Simulation summary

We ran r²SCAN on HfW3Fe8 in P3m1 and found that its electrons per atom (filled shells, Hf 5d) is 3.2, its band centre from the Fermi level (filled shells, Hf 5d) is -2.56 eV, its electrons per atom (filled shells, W 5d) is 5.1, its band centre from the Fermi level (filled shells, W 5d) is -2.47 eV, its electrons per atom (filled shells, Fe 3d) is 6.7 and its band centre from the Fermi level (filled shells, Fe 3d) is -2.72 eV.